Simulation summary

formula  space group  case  method  remark  result
SrCa5Se6  C2/m  -  PET-OMat-S (machine-learned potential)  -  shear modulus (Hill average) 31.05 GPa; Young's modulus (Hill average) 76.50 GPa; Poisson's ratio (Hill average) 0.232; longitudinal speed of sound in a polycrystal 4.803 km/s; transverse speed of sound in a polycrystal 2.837 km/s; elastic Debye temperature 310.7 K
NiCu5Sn2  Pmm2, No. 25  -  SevenNet-l3i5 (machine-learned potential)  -  shear modulus (Hill average) 26.41 GPa; Young's modulus (Hill average) 73.67 GPa; Poisson's ratio (Hill average) 0.395; longitudinal speed of sound in a polycrystal 4.108 km/s; transverse speed of sound in a polycrystal 1.711 km/s; elastic Debye temperature 238.4 K
ThCu2P2  P-3m1, No. 164  -  MACE-MPA-0 (machine-learned potential)  -  shear modulus (Hill average) 42.94 GPa; Young's modulus (Hill average) 112.6 GPa; elastic constant C11 168.2 GPa; elastic constant C12 50.34 GPa; elastic constant C13 66.98 GPa; elastic constant C33 192.6 GPa
AgSc2AsSe2  I-4m2  on the lattice of AgIn2AsSe2  PET-OMat-S (machine-learned potential)  -  shear modulus (Hill average) 8.15 GPa; Young's modulus (Hill average) 22.98 GPa; elastic constant C11 59.49 GPa; elastic constant C12 31.90 GPa; elastic constant C13 37.99 GPa; elastic constant C33 50.47 GPa
Pd3Sn4  C2/m, No. 12  -  SevenNet-0 (machine-learned potential)  -  shear modulus (Hill average) 17.78 GPa; Young's modulus (Hill average) 49.96 GPa; Poisson's ratio (Hill average) 0.405; longitudinal speed of sound in a polycrystal 3.549 km/s; transverse speed of sound in a polycrystal 1.419 km/s; elastic Debye temperature 172.6 K
ZrRuCoIn  F-43m, No. 216  -  MACE-MPA-0 (machine-learned potential)  -  shear modulus (Hill average) 71.29 GPa; Young's modulus (Hill average) 185.1 GPa; elastic constant C11 225.8 GPa; elastic constant C12 116.9 GPa; elastic constant C44 85.33 GPa; Poisson's ratio (Hill average) 0.299
Rb2KAs  P6_3/mmc, No. 194  -  MACE-MPA-0 (machine-learned potential)  -  shear modulus (Hill average) 6.89 GPa; Young's modulus (Hill average) 17.76 GPa; elastic constant C11 26.50 GPa; elastic constant C12 13.09 GPa; elastic constant C13 6.65 GPa; elastic constant C33 22.52 GPa
NaNbS2  P-6m2  -  PET-OMat-S (machine-learned potential)  -  shear modulus (Hill average) 40.41 GPa; Young's modulus (Hill average) 103.4 GPa; elastic constant C11 144.0 GPa; elastic constant C12 57.45 GPa; elastic constant C13 37.14 GPa; elastic constant C33 153.0 GPa
CsLiGeF6  P312, No. 149  -  PET-MAD-S 1.6 (machine-learned potential)  -  shear modulus (Hill average) 13.73 GPa; Young's modulus (Hill average) 35.64 GPa; elastic constant C11 46.32 GPa; elastic constant C12 18.76 GPa; elastic constant C13 19.17 GPa; elastic constant C33 59.62 GPa
PbCdSn2Se4  Cccm, No. 66  -  PET-MAD-S 1.6 (machine-learned potential)  -  shear modulus (Hill average) 24.43 GPa; Young's modulus (Hill average) 63.30 GPa; highest zone-centre vibration of the computed cell 149.8 cm⁻¹; energy relative to the I4/mmm order 6.798 meV/atom; Poisson's ratio (Hill average) 0.295; longitudinal speed of sound in a polycrystal 3.530 km/s
Pt5ZnSi  P4/mmm, No. 123  -  PET-OMat-S (machine-learned potential)  -  shear modulus (Hill average) 65.89 GPa; Young's modulus (Hill average) 177.9 GPa; elastic constant C11 262.5 GPa; elastic constant C12 175.0 GPa; elastic constant C13 160.8 GPa; elastic constant C33 259.0 GPa
Pb3CdSnTe5  R-3m, No. 166  ordered, space group R3m, 14% unlike pairs  PET-MAD-S 1.6 (machine-learned potential)  -  shear modulus (Hill average) 14.24 GPa; Young's modulus (Hill average) 38.19 GPa; highest zone-centre vibration of the computed cell 130.1 cm⁻¹; energy relative to the R3m order with 29% unlike pairs 1.884 meV/atom; Poisson's ratio (Hill average) 0.341; longitudinal speed of sound in a polycrystal 2.812 km/s
FeRh2Ag  P4/mmm, No. 123  -  SevenNet-0 (machine-learned potential)  not the ground state; doubtful: it relaxed to a cell whose proportions differ from the given one's by over 8%  shear modulus (Hill average) 49.78 GPa; Young's modulus (Hill average) 133.8 GPa; elastic constant C11 197.1 GPa; elastic constant C12 97.11 GPa; elastic constant C13 125.0 GPa; elastic constant C33 200.2 GPa
rocksalt GeSe  -  at 2 gigapascals  DFT (LDA)  -  shear modulus (Hill average) 56.19 GPa; Young's modulus (Hill average) 136.6 GPa; elastic constant C11 224.5 GPa; elastic constant C12 7.65 GPa; elastic constant C44 35.00 GPa; Poisson's ratio (Hill average) 0.215
CoCu  R-3m  -  MEAM (force field)  -  shear modulus (Hill average) 67.06 GPa; Young's modulus (Hill average) 180.7 GPa; energy relative to the Amm2 structure 19.94 meV/atom; Poisson's ratio (Hill average) 0.347; longitudinal speed of sound in a polycrystal 5.720 km/s; transverse speed of sound in a polycrystal 2.767 km/s
Ta3Ir4Co  P4/mmm  -  MACE-MPA-0 (machine-learned potential)  -  shear modulus (Hill average) 91.84 GPa; Young's modulus (Hill average) 247.8 GPa; elastic constant C11 390.7 GPa; elastic constant C12 173.3 GPa; elastic constant C13 231.7 GPa; elastic constant C33 431.9 GPa